Calculated properties

band alignment (HSE06, as a correction to r2SCAN+rVV10) gives a (011) slab of monoclinic KNd2NbO6 in #14 (against: TiO2) (remark: about 0.7 eV more on a face of like energy; 4f levels left out) a barrier for holes from rutile TiO2 by HSE06 of -3.58 eV and a limiting barrier from rutile TiO2 by HSE06 of -3.58 eV.
band alignment (HSE06, as a correction to r2SCAN+rVV10) gives the (10-1) surface of PbTi2O6 in C2/m (remark: about 0.3 eV more on a face of like energy) a barrier for holes from rutile TiO2 by HSE06 of -0.14 eV.